Sb1 Sn5 Te4 in #139 by r2SCAN+rVV10 => width of the hyperbolic range of photon energy 0.00 eV, chroma C* 4, lightness L* 88.6, redness a* 4, yellowness b* 0.0, least plasma energy over polarisations 2.49 eV
BaNb7O9 in P4/mmm by r²SCAN => width of the hyperbolic range of photon energy 0.01 eV, chroma C* 7, lightness L* 74, redness a* -2, yellowness b* 7, least plasma energy over polarisations 1.55 eV
Hf2 Te1 in #12 by r²SCAN => width of the hyperbolic range of photon energy 0.00 eV, chroma C* 2, lightness L* 73, redness a* -1, yellowness b* 2, least plasma energy over polarisations 1.60 eV
aluminium in #225 by r²SCAN => width of the hyperbolic range of photon energy 0.00 eV, chroma C* 1, lightness L* 95.4, redness a* -1, yellowness b* -1, least plasma energy over polarisations 12.37 eV
SrNi2Ir3 in P6/mmm by r²SCAN => width of the hyperbolic range of photon energy 0.00 eV, chroma C* 4, lightness L* 85, redness a* 0.00, yellowness b* -3, least plasma energy over polarisations 4.19 eV
Cu1 Nb1 Te2 in #11 by r²SCAN => width of the hyperbolic range of photon energy 0.00 eV, chroma C* 3, lightness L* 70, redness a* -3, yellowness b* -2, least plasma energy over polarisations 1.50 eV
Co2GeSi in P21 by r²SCAN => width of the hyperbolic range of photon energy 0.00 eV, chroma C* 11, lightness L* 74, redness a* 1, yellowness b* 11, share of sunlight that a flat surface absorbs 53 %
ordered HgTe$_{0.2}$S$_{0.8}$ in #156 by r2SCAN+rVV10 => width of the hyperbolic range of photon energy 0.00 eV, chroma C* 3, lightness L* 61, redness a* -3, yellowness b* 0.0, share of sunlight that a flat surface absorbs 73 %
Hg1 Zr1 in #123 by r²SCAN => width of the hyperbolic range of photon energy 0.00 eV, chroma C* 3, lightness L* 70, redness a* 1, yellowness b* -3, least plasma energy over polarisations 4.13 eV
Bi1 In1 Pb1 in #62 by r2SCAN+rVV10 => width of the hyperbolic range of photon energy 0.00 eV, chroma C* 1, lightness L* 90.8, redness a* 0.00, yellowness b* -1, least plasma energy over polarisations 4.99 eV
In9 K1 Ni2 in #191 by r²SCAN => width of the hyperbolic range of photon energy 0.00 eV, chroma C* 2, lightness L* 85.4, redness a* 2, yellowness b* 0.0, least plasma energy over polarisations 3.49 eV
Ni1 Sr2 in #12 by r2SCAN+rVV10 => width of the hyperbolic range of photon energy 0.00 eV, chroma C* 1, lightness L* 75, redness a* 0.00, yellowness b* 1, least plasma energy over polarisations 1.60 eV
D019 Ti$_{3}$In by r²SCAN => width of the hyperbolic range of photon energy 0.00 eV, chroma C* 1, lightness L* 77, redness a* 1, yellowness b* 0.0, least plasma energy over polarisations 1.87 eV
Ge1 Hf1 S1 in #129 by r²SCAN => width of the hyperbolic range of photon energy 0.55 eV, chroma C* 1, lightness L* 71.6, redness a* 0.00, yellowness b* -1, least plasma energy over polarisations 1.09 eV
Bi1 Sc4 Te3 in #166 by r²SCAN => width of the hyperbolic range of photon energy 0.00 eV, chroma C* 4, lightness L* 60, redness a* 4, yellowness b* -2, least plasma energy over polarisations 3.54 eV
hexagonal Pd2Ge in P-62m by r²SCAN => width of the hyperbolic range of photon energy 0.00 eV, chroma C* 5, lightness L* 80.7, redness a* -5, yellowness b* 3, least plasma energy over polarisations 4.56 eV
Ga2 Ni1 Zr6 in #189 by r²SCAN => width of the hyperbolic range of photon energy 0.00 eV, chroma C* 2, lightness L* 79, redness a* 0.00, yellowness b* 2, least plasma energy over polarisations 2.38 eV
Au8 Bi3 Ca1 in #160 by r2SCAN+rVV10 => width of the hyperbolic range of photon energy 0.00 eV, chroma C* 2, lightness L* 81, redness a* 1, yellowness b* 1, least plasma energy over polarisations 2.46 eV
Ti4Cd2O in C2/m by r²SCAN => width of the hyperbolic range of photon energy 0.00 eV, chroma C* 2, lightness L* 77.3, redness a* 1, yellowness b* 2, least plasma energy over polarisations 1.60 eV
HfZr2C2 in C2/c by r²SCAN => width of the hyperbolic range of photon energy 0.00 eV, chroma C* 9, lightness L* 72, redness a* 2, yellowness b* 9, least plasma energy over polarisations 2.84 eV
Nd1 Sc1 Si1 in #139 by r2SCAN+rVV10 => width of the hyperbolic range of photon energy 0.00 eV, chroma C* 3, lightness L* 74, redness a* 2, yellowness b* 1, least plasma energy over polarisations 1.61 eV
NbVW2 in Immm by r²SCAN => width of the hyperbolic range of photon energy 0.00 eV, chroma C* 3, lightness L* 80.2, redness a* 2, yellowness b* 2, least plasma energy over polarisations 6.68 eV
Pd8 Se1 in #139 by r²SCAN => width of the hyperbolic range of photon energy 0.00 eV, chroma C* 5, lightness L* 87, redness a* 0.00, yellowness b* 5, least plasma energy over polarisations 3.77 eV
stannite SnHgCu2Te4 by r2SCAN+rVV10 => width of the hyperbolic range of photon energy 0.00 eV, chroma C* 2, lightness L* 65, redness a* 1, yellowness b* -2, share of sunlight that a flat surface absorbs 63 %